Relaxed structures from a DFT study of MoO2Cl2 adsorbed on bare Cu(110)

They can include metastable forms and reference structures, such as a clean host or a free molecule. Learned potentials proposed many of the starting structures, and made any amorphous part.

A slab (2 Cl, 72 Cu, 1 Mo and 2 O atoms), relaxed in r2SCAN+rVV10 with the first 24 atoms held:
77
Lattice="10.07 0 0 0 10.6809 0 0 0 27" pbc="T T F"
Cu 1.259 1.78 5
Cu 3.776 1.78 5
Cu 6.294 1.78 5
Cu 8.811 1.78 5
Cu 1.259 5.34 5
Cu 3.776 5.34 5
Cu 6.294 5.34 5
Cu 8.811 5.34 5
Cu 1.259 8.901 5
Cu 3.776 8.901 5
Cu 6.294 8.901 5
Cu 8.811 8.901 5
Cu 0 0 6.259
Cu 2.518 0 6.259
Cu 5.035 0 6.259
Cu 7.553 0 6.259
Cu 0 3.56 6.259
Cu 2.518 3.56 6.259
Cu 5.035 3.56 6.259
Cu 7.553 3.56 6.259
Cu 0 7.121 6.259
Cu 2.518 7.121 6.259
Cu 5.035 7.121 6.259
Cu 7.553 7.121 6.259
Cu 1.262 1.781 7.546
Cu 3.767 1.775 7.513
Cu 6.292 1.777 7.502
Cu 8.819 1.777 7.505
Cu 1.254 5.33 7.494
Cu 3.778 5.338 7.485
Cu 6.295 5.33 7.508
Cu 8.814 5.33 7.501
Cu 1.259 8.911 7.49
Cu 3.772 8.905 7.497
Cu 6.296 8.908 7.494
Cu 8.814 8.911 7.498
Cu 2.514 7.113 8.734
Cu 5.044 7.13 8.731
Cu 7.552 7.117 8.739
Cu 10.065 7.111 8.741
Cu 0.01 0.011 8.794
Cu 2.514 -0.001 8.806
Cu 0.005 3.549 8.807
Cu 2.52 3.562 8.773
Cu 5.027 3.554 8.763
Cu 7.556 3.556 8.762
Cu 5.029 10.675 8.756
Cu 7.551 10.677 8.791
Cu 8.798 1.775 10.022
Cu 1.247 5.332 10.028
Cu 3.801 5.375 10.007
Cu 6.298 5.356 10.043
Cu 1.249 8.876 10.01
Cu 3.769 8.88 10.032
Cu 6.296 8.895 10.035
Cu 8.806 8.881 10.005
Cu 3.78 1.767 10.051
Cu 6.29 1.761 10.053
Cu 8.808 5.335 10.053
Cu 1.28 1.779 10.166
Cu 5.069 3.582 11.179
Cu 7.524 3.568 11.181
Cu 2.61 3.68 11.212
Cu 2.512 7.106 11.172
Cu 5.039 7.128 11.184
Cu 7.555 7.115 11.183
Cu 10.068 7.108 11.177
Cu 5.026 10.65 11.169
Cu 9.995 3.583 11.303
Cu 2.513 10.598 11.284
Cu 10.055 10.64 11.254
Cu 7.521 10.663 11.275
Mo 1.468 2.032 12.818
O 10.026 2.839 13.146
O 2.803 3.139 13.071
Cl 8.781 10.455 13.114
Cl 2.323 10.643 13.607

The free adsorbate (2 Cl, 1 Mo and 2 O atoms), relaxed in r2SCAN+rVV10:
5
pbc="F F F"
Mo -0.29 -0.001 -0.238
O -1.342 -1.277 0.046
O -1.34 1.277 0.045
Cl 1.485 -1.556 0.074
Cl 1.487 1.556 0.073

A slab (2 Cl, 72 Cu, 1 Mo and 2 O atoms), relaxed in rev-vdW-DF2 with the first 24 atoms held:
77
Lattice="10.204 0 0 0 10.8229 0 0 0 27.3591" pbc="T T F"
Cu 1.276 1.804 5.066
Cu 3.826 1.804 5.066
Cu 6.378 1.804 5.066
Cu 8.928 1.804 5.066
Cu 1.276 5.411 5.066
Cu 3.826 5.411 5.066
Cu 6.378 5.411 5.066
Cu 8.928 5.411 5.066
Cu 1.276 9.019 5.066
Cu 3.826 9.019 5.066
Cu 6.378 9.019 5.066
Cu 8.928 9.019 5.066
Cu 0 0 6.342
Cu 2.551 0 6.342
Cu 5.102 0 6.342
Cu 7.653 0 6.342
Cu 0 3.607 6.342
Cu 2.551 3.607 6.342
Cu 5.102 3.607 6.342
Cu 7.653 3.607 6.342
Cu 0 7.216 6.342
Cu 2.551 7.216 6.342
Cu 5.102 7.216 6.342
Cu 7.653 7.216 6.342
Cu 1.28 1.796 7.612
Cu 3.824 1.796 7.609
Cu 6.368 1.8 7.585
Cu 8.929 1.803 7.586
Cu 1.28 5.419 7.611
Cu 3.824 5.418 7.609
Cu 6.368 5.415 7.584
Cu 8.929 5.411 7.585
Cu 1.276 9.019 7.611
Cu 3.834 9.019 7.615
Cu 6.368 9.019 7.631
Cu 8.923 9.019 7.593
Cu 0.023 3.607 8.848
Cu 7.644 3.607 8.846
Cu 7.643 0.013 8.864
Cu 10.199 0.006 8.904
Cu 2.55 3.607 8.87
Cu 5.084 3.607 8.86
Cu 2.552 7.221 8.877
Cu 5.099 7.219 8.921
Cu 7.643 7.203 8.863
Cu 10.2 7.21 8.903
Cu 2.552 10.817 8.877
Cu 5.099 10.819 8.922
Cu 6.361 1.818 10.143
Cu 8.95 1.845 10.129
Cu 6.361 5.399 10.141
Cu 8.951 5.37 10.127
Cu 8.933 9.018 10.12
Cu 1.271 1.8 10.199
Cu 3.825 1.795 10.201
Cu 1.272 5.416 10.198
Cu 3.825 5.422 10.2
Cu 1.254 9.019 10.2
Cu 3.824 9.018 10.189
Cu 6.394 9.018 10.253
Cu 2.522 0.002 11.339
Cu 7.703 0.083 11.283
Cu 0.005 3.609 11.339
Cu 2.551 3.608 11.343
Cu 5.097 3.608 11.336
Cu 7.649 3.609 11.314
Cu 7.703 7.131 11.283
Cu 2.522 7.212 11.339
Cu 5.076 0.023 11.448
Cu 10.198 0.008 11.422
Cu 5.076 7.192 11.448
Cu 10.198 7.205 11.42
Mo 6.441 9.018 12.958
O 5.452 7.604 13.33
O 5.454 10.435 13.329
Cl 8.506 7.405 13.382
Cl 8.508 10.634 13.381

A slab (2 Cl, 72 Cu, 1 Mo and 2 O atoms), relaxed in vdW-DF2 with the first 24 atoms held:
77
Lattice="10.6168 0 0 0 11.2608 0 0 0 28.4661" pbc="T T F"
Cu 1.327 1.877 5.271
Cu 3.981 1.877 5.271
Cu 6.636 1.877 5.271
Cu 9.289 1.877 5.271
Cu 1.327 5.63 5.271
Cu 3.981 5.63 5.271
Cu 6.636 5.63 5.271
Cu 9.289 5.63 5.271
Cu 1.327 9.384 5.271
Cu 3.981 9.384 5.271
Cu 6.636 9.384 5.271
Cu 9.289 9.384 5.271
Cu 0 0 6.599
Cu 2.655 0 6.599
Cu 5.308 0 6.599
Cu 7.963 0 6.599
Cu 0 3.753 6.599
Cu 2.655 3.753 6.599
Cu 5.308 3.753 6.599
Cu 7.963 3.753 6.599
Cu 0 7.508 6.599
Cu 2.655 7.508 6.599
Cu 5.308 7.508 6.599
Cu 7.963 7.508 6.599
Cu 1.332 1.879 7.915
Cu 3.987 1.873 7.908
Cu 6.635 1.865 7.907
Cu 9.283 1.872 7.903
Cu 1.332 5.627 7.914
Cu 3.987 5.634 7.908
Cu 6.635 5.642 7.906
Cu 9.283 5.635 7.902
Cu 1.331 9.384 7.912
Cu 3.999 9.384 7.915
Cu 9.274 9.384 7.901
Cu 6.634 9.384 7.97
Cu 2.661 0.008 9.207
Cu 10.613 0.01 9.213
Cu 0.006 3.753 9.198
Cu 2.661 3.753 9.209
Cu 5.311 3.753 9.213
Cu 7.958 3.753 9.21
Cu 2.661 7.5 9.207
Cu 10.614 7.497 9.211
Cu 5.312 0 9.279
Cu 7.955 -0.001 9.284
Cu 5.312 7.507 9.278
Cu 7.955 7.509 9.283
Cu 9.318 9.383 10.543
Cu 1.329 1.908 10.6
Cu 3.984 1.889 10.607
Cu 6.637 1.862 10.603
Cu 9.303 1.898 10.579
Cu 1.33 5.6 10.599
Cu 3.984 5.62 10.606
Cu 6.637 5.647 10.6
Cu 9.305 5.61 10.577
Cu 1.327 9.384 10.589
Cu 3.959 9.383 10.568
Cu 6.647 9.383 10.745
Cu 0.048 0.019 11.759
Cu 2.609 0.023 11.75
Cu 8.071 0.042 11.835
Cu 2.666 3.754 11.785
Cu 5.32 3.754 11.775
Cu 7.962 3.755 11.765
Cu 10.614 3.755 11.779
Cu 0.048 7.487 11.758
Cu 2.609 7.484 11.75
Cu 8.071 7.464 11.835
Cu 5.213 0.053 11.857
Cu 5.213 7.454 11.857
Mo 6.383 9.383 13.548
O 5.33 7.964 13.801
O 5.332 10.805 13.8
Cl 8.347 7.733 14.127
Cl 8.349 11.036 14.126

A slab (2 Cl, 72 Cu, 1 Mo and 2 O atoms), relaxed in rev-vdW-DF2 with the first 24 atoms held:
77
Lattice="10.204 0 0 0 10.8229 0 0 0 27.3591" pbc="T T F"
Cu 1.276 1.804 5.066
Cu 3.826 1.804 5.066
Cu 6.378 1.804 5.066
Cu 8.928 1.804 5.066
Cu 1.276 5.411 5.066
Cu 3.826 5.411 5.066
Cu 6.378 5.411 5.066
Cu 8.928 5.411 5.066
Cu 1.276 9.019 5.066
Cu 3.826 9.019 5.066
Cu 6.378 9.019 5.066
Cu 8.928 9.019 5.066
Cu 0 0 6.342
Cu 2.551 0 6.342
Cu 5.102 0 6.342
Cu 7.653 0 6.342
Cu 0 3.607 6.342
Cu 2.551 3.607 6.342
Cu 5.102 3.607 6.342
Cu 7.653 3.607 6.342
Cu 0 7.216 6.342
Cu 2.551 7.216 6.342
Cu 5.102 7.216 6.342
Cu 7.653 7.216 6.342
Cu 1.267 1.799 7.612
Cu 3.827 1.802 7.609
Cu 6.386 1.801 7.608
Cu 8.928 1.806 7.635
Cu 1.278 5.412 7.583
Cu 3.825 5.404 7.612
Cu 6.376 5.412 7.585
Cu 8.928 5.413 7.59
Cu 1.27 9.022 7.595
Cu 3.83 9.022 7.6
Cu 6.382 9.026 7.599
Cu 8.928 9.018 7.587
Cu 7.662 0.004 8.903
Cu 0.008 3.614 8.881
Cu 2.536 3.593 8.879
Cu 5.11 3.597 8.871
Cu 7.641 3.615 8.889
Cu 0.005 7.207 8.89
Cu 2.557 7.225 8.85
Cu 5.104 7.222 8.854
Cu 7.644 7.21 8.894
Cu 2.55 10.816 8.861
Cu 5.106 10.821 8.864
Cu 10.196 10.819 8.906
Cu 1.29 5.442 10.146
Cu 8.923 5.405 10.139
Cu 8.926 8.986 10.119
Cu 1.271 1.763 10.197
Cu 3.823 1.789 10.19
Cu 6.38 1.784 10.186
Cu 8.937 1.849 10.235
Cu 3.824 5.425 10.163
Cu 6.366 5.43 10.157
Cu 1.273 8.997 10.165
Cu 3.836 9.014 10.161
Cu 6.392 9.007 10.183
Cu 2.577 3.625 11.329
Cu 5.061 3.626 11.319
Cu 0.077 3.67 11.349
Cu 2.567 7.226 11.324
Cu 5.094 7.219 11.325
Cu 2.564 10.782 11.33
Cu 5.1 10.797 11.332
Cu 7.563 3.672 11.39
Cu 0.027 7.207 11.418
Cu 7.63 7.199 11.426
Cu 0.032 10.716 11.411
Cu 7.652 10.772 11.4
Mo 8.919 1.993 12.893
O 8.963 0.185 13.008
O 7.487 2.911 13.286
Cl 8.939 7.095 13.257
Cl 0.599 3.185 13.646

A slab (2 Cl, 72 Cu, 1 Mo and 2 O atoms), relaxed in vdW-DF2 with the first 24 atoms held:
77
Lattice="10.6168 0 0 0 11.2608 0 0 0 28.4661" pbc="T T F"
Cu 1.327 1.877 5.271
Cu 3.981 1.877 5.271
Cu 6.636 1.877 5.271
Cu 9.289 1.877 5.271
Cu 1.327 5.63 5.271
Cu 3.981 5.63 5.271
Cu 6.636 5.63 5.271
Cu 9.289 5.63 5.271
Cu 1.327 9.384 5.271
Cu 3.981 9.384 5.271
Cu 6.636 9.384 5.271
Cu 9.289 9.384 5.271
Cu 0 0 6.599
Cu 2.655 0 6.599
Cu 5.308 0 6.599
Cu 7.963 0 6.599
Cu 0 3.753 6.599
Cu 2.655 3.753 6.599
Cu 5.308 3.753 6.599
Cu 7.963 3.753 6.599
Cu 0 7.508 6.599
Cu 2.655 7.508 6.599
Cu 5.308 7.508 6.599
Cu 7.963 7.508 6.599
Cu 1.322 1.874 7.916
Cu 3.979 1.876 7.919
Cu 6.643 1.876 7.909
Cu 9.29 1.879 7.907
Cu 1.331 5.643 7.903
Cu 3.981 5.635 7.925
Cu 6.638 5.638 7.902
Cu 9.287 5.643 7.904
Cu 1.322 9.38 7.911
Cu 3.982 9.379 7.916
Cu 6.642 9.383 7.913
Cu 9.29 9.375 7.905
Cu 0.013 3.771 9.21
Cu 2.643 3.756 9.216
Cu 5.311 3.758 9.21
Cu 2.649 7.514 9.216
Cu 5.316 7.514 9.211
Cu 2.658 11.244 9.207
Cu 5.31 11.252 9.209
Cu 7.952 3.77 9.256
Cu 0.006 7.508 9.283
Cu 7.96 7.512 9.28
Cu 0.001 11.256 9.251
Cu 7.963 11.254 9.256
Cu 9.275 1.898 10.524
Cu 1.356 1.845 10.58
Cu 3.988 1.871 10.606
Cu 6.625 1.873 10.581
Cu 1.306 5.628 10.623
Cu 3.967 5.633 10.598
Cu 6.639 5.639 10.609
Cu 9.296 5.614 10.565
Cu 1.317 9.38 10.624
Cu 3.991 9.378 10.598
Cu 6.659 9.378 10.633
Cu 9.297 9.388 10.563
Cu 5.267 3.769 11.749
Cu 0.048 3.683 11.795
Cu 2.648 3.746 11.769
Cu 7.908 3.781 11.846
Cu 2.667 7.507 11.763
Cu 5.292 7.503 11.761
Cu 0.069 11.245 11.844
Cu 2.688 11.242 11.767
Cu 7.941 11.243 11.847
Cu 5.314 11.253 11.765
Cu 0.052 7.505 11.898
Cu 7.916 7.49 11.892
O 9.383 0.618 13.357
Mo 9.533 2.398 13.728
Cl 9.287 7.49 13.775
O 7.998 3.256 13.861
Cl 0.419 2.864 15.413
